Computed values

Y5ScAl4 (P4/mmm), Y_Al[0] (site 2 of 2), 40-atom cell, from the pure elements
functional: hybrid DFT (HSE06)
remark: doubtful: it includes the strain energy of another functional's geometry
formation energy E_f: 1.47 eV

Nb3Ru7Ir2 (P-4m2), Va_Ir[0], 48-atom cell, from the pure elements
functional: MACE-MPA-0 (machine-learned potential)
formation energy E_f: 3.19 eV